Simulation summary

| formula | space group | case | lab value | functional | remark | result |
|---|---|---|---|---|---|---|
| ScN | P6_3/mmc | - | - | PBE | - | average electron effective mass 0.34 m_e |
| La2AlGaS6 | P4/mmm | - | - | MACE-MPA-0 (machine-learned potential) | - | mean atomic volume 21 Å^3/atom |
| δ-TiN | - | - | shear modulus = 192 GPa (cubic), Young's modulus = 350 GPa, C11 = 625 GPa (cubic), C12 = 165 GPa (cubic) | AM05 | - | DOS near EF (about ±0.2 eV) 0.404 states/eV per atom; mean Fermi speed 7.307 10⁵ m/s; Voigt–Reuss–Hill shear modulus 198.8 GPa; Young's modulus (Voigt–Reuss–Hill average) 489.5 GPa; second-order elastic constant C11 644.8 GPa; second-order elastic constant C12 132.6 GPa |
| ThZn2 | P6/mmm | under +1.2% shear between [1-100] and [11-20] | - | PET-MAD-S 1.6 (machine-learned potential) | - | E_strain 0.508 meV atom⁻¹; shear component of the stress tensor 0.604 GPa |
| CoCu2Al | R3m | - | - | EAM (force field) | without LO-TO splitting | ω_max(Γ) 290 cm⁻¹ |
| PdNi2 | P-3m1 | +2% uniaxial strain parallel to [0001] | - | PET-OMat-S (machine-learned potential) | - | mean atomic volume 13 Å^3/atom |
| NaCu3O2 | R-3m | - | - | PBE | doubtful | frequency of the lowest Γ-point optical mode (negative values denote imaginary frequencies) 85.64 cm⁻¹ |
| Sr2GaVO6 | Fm-3m | - | - | PBEsol | - | E_form -2.7 eV atom⁻¹ |